DFT results

1. junction between InAs0.375P0.625 and In0.875Ga0.125P, (001) orientation, at the in-plane lattice constant of InP: HSE06 + SOC conduction band discontinuity ΔE_c (positive if higher in the second layer) 0.185 eV, valence band discontinuity ΔE_v (positive if higher in the first layer) 0.205 eV, calculated band gap E_g of the first layer 0.956 eV, calculated band gap E_g of the second layer 1.35 eV
2. IrSi(010) [Pnma] on As2S3(010) [P21/c]: r²SCAN+rVV10 (remark: this method failed a lab check: work of separation) W_sep 1.24 J m⁻²
3. Ir2B in P63/mmc, hexagonal: r2SCAN cell volume per atom 11.8 A^3/atom
4. Cu2ZnSnSe4(100) [I-4] on C(100) [Fd-3m]: r²SCAN+rVV10 shortest interatomic distance across the interface 1.97 angstrom
5. TiAl on an AlGaAs2(110) substrate: r2SCAN interfacial energy γ 0.00726 J m⁻²
6. SrCN2(11-20) [R-3m] on GaSb(110) [F-43m]: r²SCAN+rVV10 W_sep 0.643 J m⁻², shortest interatomic distance across the interface 2.04 angstrom, potential step due to the interface dipole -2.33 eV
7. junction between Zn0.8125Cd0.1875S0.625Se0.375 and Hg0.125Zn0.6875Mg0.1875Se, (001) orientation, at the in-plane lattice constant of Zn0.8125Mg0.1875Se: HSE06 + SOC conduction band discontinuity ΔE_c (positive if higher in the second layer) -0.198 eV, valence band discontinuity ΔE_v (positive if higher in the first layer) -0.244 eV, calculated band gap E_g of the first layer 2.43 eV, calculated band gap E_g of the second layer 1.99 eV
8. ZrS3/SnSe2 vdW heterojunction: r²SCAN+rVV10 with HSE06 band edges conduction band discontinuity ΔE_c (positive if higher in the top layer) 0.388 eV
9. SrO(100) [Fm-3m]/CaS(100) [Fm-3m]: r²SCAN+rVV10 with HSE06 band edges valence band discontinuity ΔE_v (positive if higher in the film) 0.00985 eV, conduction band discontinuity ΔE_c (positive if higher in the film) 1.39 eV
10. Ti(0001) [P63/mmc] on InAs(111)A [F-43m]: r²SCAN+rVV10 shortest interatomic distance across the interface 2.48 angstrom, potential step due to the interface dipole 0.556 eV
11. CdBr2/In2Se3-down vdW heterojunction: r²SCAN+rVV10 with HSE06 band edges (remark: this method failed a lab check: barrier for holes) valence band discontinuity ΔE_v (positive if higher in the bottom layer) 2.41 eV
12. Fm-3m Pd(111) on R3m ZrCl2(0001): r²SCAN+rVV10 with HSE06 band edges (remark: this method failed a lab check: a barrier's change between two metals on one substrate) electron injection barrier 1.15 eV, hole injection barrier 0.214 eV
13. CaS(100) [Fm-3m] on BaHfN2(001) [P4/nmm]: r²SCAN+rVV10 W_sep 1.12 J m⁻², shortest interatomic distance across the interface 2.79 angstrom, potential step due to the interface dipole 2.24 eV
14. AlP(110) [F-43m]/SrIn2O4(001) [Pnma]: r²SCAN+rVV10 with HSE06 band edges valence band discontinuity ΔE_v (positive if higher in the film) 1.79 eV, conduction band discontinuity ΔE_c (positive if higher in the film) 0.569 eV
15. Ca on a BAs(001) substrate: r2SCAN interfacial energy γ -2.12 J m⁻²
16. Be2C(111) [Fm-3m]/RbYS2(0001) [R-3m]: r²SCAN+rVV10 with HSE06 band edges valence band discontinuity ΔE_v (positive if higher in the film) -1.35 eV, conduction band discontinuity ΔE_c (positive if higher in the film) -2.66 eV
17. La2O2Te(101) [I4/mmm]/Sb2Se3(100) [Pnma]: r²SCAN+rVV10 with HSE06 band edges valence band discontinuity ΔE_v (positive if higher in the film) 0.904 eV, conduction band discontinuity ΔE_c (positive if higher in the film) 2.18 eV
18. ZrO2(100) [P42/nmc]/B6O(01-12) [R-3m]: r²SCAN+rVV10 with HSE06 band edges valence band discontinuity ΔE_v (positive if higher in the film) -2.82 eV, conduction band discontinuity ΔE_c (positive if higher in the film) 0.0699 eV
19. Mg3NF3(100) [Pm-3m] on Ga2O3(100) [C2/m]: r²SCAN+rVV10 W_sep 1.92 J m⁻², shortest interatomic distance across the interface 2.00 angstrom, potential step due to the interface dipole -0.533 eV
20. SnWO4(010) [Pnna] on HfO2(100) [P42/nmc]: r²SCAN+rVV10 W_sep 0.866 J m⁻², shortest interatomic distance across the interface 2.06 angstrom, potential step due to the interface dipole -0.489 eV
21. Cu(100) [Fm-3m] on CaZrO3(010) [Pnma]: r²SCAN+rVV10 shortest interatomic distance across the interface 1.99 angstrom, potential step due to the interface dipole 1.06 eV
22. MoO3(100) [Pnma] on Mg2Si(110) [Fm-3m], lattice match 2: r²SCAN+rVV10 W_sep 1.83 J m⁻², shortest interatomic distance across the interface 1.73 angstrom, potential step due to the interface dipole 2.46 eV
23. Fm-3m CaSe(100) on C2/m GaTe(20-1): r²SCAN+rVV10 with HSE06 band edges valence band discontinuity ΔE_v (positive if higher in the film) -0.138 eV, conduction band discontinuity ΔE_c (positive if higher in the film) 1.06 eV
24. ScAlN2(100) [Pmc21] [wurtzite (11-20)]/ZnSiN2(120) [Pna21]: r²SCAN+rVV10 with HSE06 band edges valence band discontinuity ΔE_v (positive if higher in the film) 1.96 eV, conduction band discontinuity ΔE_c (positive if higher in the film) 1.29 eV